Sc-Hf-Ir-Zn compound ScHf2Ir4Zn in R-3m / r²SCAN / logarithmic derivative of the magnetic moment with respect to volume: 3.11 / inverse volume compressibility: 212 GPa
C12H12F6N4Si in P-1 / r2SCAN+rVV10 / average Bader volume per Si atom: 2.3 Å3 / average Bader volume per C atom: 9.8 Å3 / average Bader volume per N atom: 12.1 Å3 / average Bader volume per H atom: 4.5 Å3 / average Bader volume per F atom: 14.7 Å3
SrNi2Sn2 in C2/m / r²SCAN / lightness in the CIE L*a*b* color space: 74 / a*: 2 / CIELAB b* (+ yellow, − blue): 11 / chroma in the CIE L*a*b* colour space: 11
Sr-Cu-Sn compound SrCuSn2 in Cmcm / r²SCAN / interband part of Im ε(ω) at a photon energy of 0.5 eV: 28 / interband part of Im ε(ω) at a photon energy of 0.75 eV: 19 / interband part of Im ε(ω) at a photon energy of 1 eV: 14 / interband part of Im ε(ω) at a photon energy of 1.25 eV: 20 / interband part of Im ε(ω) at a photon energy of 1.5 eV: 14 / interband part of Im ε(ω) at a photon energy of 2 eV: 16